{"formula": "TlIn3S5", "sg": "C2/m", "xc": "r2SCAN", "distance between the nearest indium and sulfur atoms [Å]": 2.48, "distance between the nearest thallium and sulfur atoms [Å]": 3.15}
{"formula": "Cr3AlZn2S8", "sg": "R-3m", "xc": "r2SCAN", "distance between the nearest zinc and sulfur atoms [Å]": 2.33, "distance between the nearest aluminum and sulfur atoms [Å]": 2.41, "distance between the nearest chromium and sulfur atoms [Å]": 2.41}
{"formula": "CuY2RbS4", "sg": "Cmcm", "xc": "r2SCAN", "distance between the nearest copper and sulfur atoms [Å]": 2.33, "distance between the nearest yttrium and sulfur atoms [Å]": 2.71, "distance between the nearest rubidium and sulfur atoms [Å]": 3.20}
{"formula": "Co2CaP2", "sg": "I4/mmm", "xc": "r2SCAN", "distance between the nearest cobalt and phosphorus atoms [Å]": 2.22, "distance between the nearest calcium and phosphorus atoms [Å]": 3.00}
{"formula": "Ba3MgMo2O9", "sg": "C2", "xc": "r²SCAN+U", "distance between the nearest molybdenum and oxygen atoms [Å]": 1.88, "distance between the nearest magnesium and oxygen atoms [Å]": 2.07, "distance between the nearest barium and oxygen atoms [Å]": 2.81}
{"formula": "MoAlCa2O6", "sg": "P2_1/c", "xc": "r²SCAN+U", "distance between the nearest aluminum and oxygen atoms [Å]": 1.88, "distance between the nearest molybdenum and oxygen atoms [Å]": 1.91, "distance between the nearest calcium and oxygen atoms [Å]": 2.34}
{"formula": "KTe3O6F", "sg": "R-3", "xc": "r2SCAN", "distance between the nearest tellurium and oxygen atoms [Å]": 1.90, "distance between the nearest tellurium and fluorine atoms [Å]": 2.46, "distance between the nearest potassium and fluorine atoms [Å]": 2.67}
{"formula": "Ag2FeSiS4", "sg": "Pc", "xc": "r2SCAN", "distance between the nearest silicon and sulfur atoms [Å]": 2.13, "distance between the nearest iron and sulfur atoms [Å]": 2.31, "distance between the nearest silver and sulfur atoms [Å]": 2.52}
{"formula": "CaCu2O4", "sg": "Pmna", "xc": "r2SCAN", "distance between the nearest copper and oxygen atoms [Å]": 1.82, "distance between the nearest calcium and oxygen atoms [Å]": 2.42}
{"formula": "(H3O)Al(H5O2)F5·2H2O", "sg": "Pc", "xc": "r²SCAN+rVV10", "distance between the nearest oxygen and hydrogen atoms [Å]": 0.98, "distance between the nearest hydrogen and fluorine atoms [Å]": 1.52, "distance between the nearest aluminum and fluorine atoms [Å]": 1.79}
{"formula": "RuBiO4", "sg": "Cmcm", "xc": "r2SCAN", "distance between the nearest ruthenium and oxygen atoms [Å]": 1.86, "distance between the nearest bismuth and oxygen atoms [Å]": 2.27}
{"formula": "Na2LiIrO4", "sg": "P2/m", "xc": "r2SCAN", "distance between the nearest iridium and oxygen atoms [Å]": 1.90, "distance between the nearest lithium and oxygen atoms [Å]": 2.07, "distance between the nearest sodium and oxygen atoms [Å]": 2.27}
{"formula": "MnAgAs2O7", "sg": "C2", "xc": "r²SCAN+U", "distance between the nearest arsenic and oxygen atoms [Å]": 1.65, "distance between the nearest manganese and oxygen atoms [Å]": 1.92, "distance between the nearest silver and oxygen atoms [Å]": 2.28}
{"formula": "GaTlSe2", "sg": "I4/mcm", "xc": "r²SCAN+rVV10", "distance between the nearest gallium and selenium atoms [Å]": 2.43, "minimum Tl–Tl interatomic distance [Å]": 3.21}
{"formula": "zircon-type CrPrO4", "xc": "r²SCAN+U", "distance between the nearest chromium and oxygen atoms [Å]": 1.70, "distance between the nearest praseodymium and oxygen atoms [Å]": 2.45}
{"formula": "IrAgF7", "sg": "Pnma", "xc": "r2SCAN", "distance between the nearest iridium and fluorine atoms [Å]": 1.83, "distance between the nearest silver and fluorine atoms [Å]": 2.03}
{"formula": "SnCaTeO6", "sg": "P312", "xc": "r2SCAN", "distance between the nearest tellurium and oxygen atoms [Å]": 1.94, "distance between the nearest tin and oxygen atoms [Å]": 2.07, "distance between the nearest calcium and oxygen atoms [Å]": 2.40}
{"formula": "HfGeTe4", "sg": "Cmc2_1", "xc": "r²SCAN+rVV10", "distance between the nearest germanium and tellurium atoms [Å]": 2.68, "minimum Te–Te interatomic distance [Å]": 2.74, "distance between the nearest hafnium and germanium atoms [Å]": 2.83}
{"formula": "Ba2CuAs2O8", "sg": "C2/m", "xc": "r2SCAN", "distance between the nearest arsenic and oxygen atoms [Å]": 1.66, "distance between the nearest copper and oxygen atoms [Å]": 1.94, "distance between the nearest barium and oxygen atoms [Å]": 2.61}
{"formula": "NiTiAs", "sg": "Pnma", "xc": "r2SCAN", "distance between the nearest nickel and arsenic atoms [Å]": 2.33, "distance between the nearest titanium and arsenic atoms [Å]": 2.61}
{"formula": "V2MnSe2S2", "sg": "C2/m", "xc": "r2SCAN", "distance between the nearest vanadium and selenium atoms [Å]": 2.47, "distance between the nearest vanadium and sulfur atoms [Å]": 2.51, "distance between the nearest manganese and sulfur atoms [Å]": 2.61}
{"formula": "Pb4(CO3)Cl6·H2O", "sg": "P2_1/m", "xc": "r²SCAN+rVV10", "distance between the nearest hydrogen and oxygen atoms [Å]": 0.98, "distance between the nearest carbon and oxygen atoms [Å]": 1.28, "distance between the nearest lead and oxygen atoms [Å]": 2.49, "distance between the nearest hydrogen and chlorine atoms [Å]": 2.69, "distance between the nearest lead and chlorine atoms [Å]": 2.84}
{"formula": "La4SrON4", "sg": "I4/m", "xc": "r2SCAN", "distance between the nearest lanthanum and nitrogen atoms [Å]": 2.51, "distance between the nearest strontium and oxygen atoms [Å]": 2.63}
{"formula": "InCrB2O6", "sg": "R-3", "xc": "r²SCAN+U", "distance between the nearest boron and oxygen atoms [Å]": 1.38, "distance between the nearest chromium and oxygen atoms [Å]": 2.00, "distance between the nearest indium and oxygen atoms [Å]": 2.18}
{"formula": "SnTiO4", "sg": "Cm", "xc": "r2SCAN", "distance between the nearest titanium and oxygen atoms [Å]": 1.84, "distance between the nearest tin and oxygen atoms [Å]": 2.03}
{"formula": "garnet-type Ga2Ca3Ge3O12", "xc": "r2SCAN", "distance between the nearest germanium and oxygen atoms [Å]": 1.77, "distance between the nearest gallium and oxygen atoms [Å]": 1.99, "distance between the nearest calcium and oxygen atoms [Å]": 2.37}
{"formula": "BaFe2S3", "sg": "Pm", "xc": "r2SCAN", "distance between the nearest iron and sulfur atoms [Å]": 2.27, "distance between the nearest barium and sulfur atoms [Å]": 3.31}
{"formula": "CaCu3Fe2Sb2O12", "sg": "Pn-3", "xc": "r²SCAN+U", "distance between the nearest copper and oxygen atoms [Å]": 1.96, "distance between the nearest antimony and oxygen atoms [Å]": 1.99, "distance between the nearest iron and oxygen atoms [Å]": 2.02, "distance between the nearest calcium and oxygen atoms [Å]": 2.64}
{"formula": "GaSe2", "sg": "P1", "xc": "r²SCAN+rVV10", "distance between the nearest gallium and selenium atoms [Å]": 2.33, "minimum Se–Se interatomic distance [Å]": 2.41}
{"formula": "V2SrF12", "sg": "P-4m2", "xc": "r²SCAN+rVV10", "distance between the nearest vanadium and fluorine atoms [Å]": 1.71, "distance between the nearest strontium and fluorine atoms [Å]": 2.63}
{"formula": "Ba2GeP2", "sg": "P2_1/c", "xc": "r²SCAN+rVV10", "distance between the nearest germanium and phosphorus atoms [Å]": 2.29, "distance between the nearest barium and phosphorus atoms [Å]": 3.20}
{"formula": "BeAl2SiN4", "sg": "I-42m", "xc": "r2SCAN", "distance between the nearest silicon and nitrogen atoms [Å]": 1.76, "distance between the nearest beryllium and nitrogen atoms [Å]": 1.82, "distance between the nearest aluminum and nitrogen atoms [Å]": 1.87}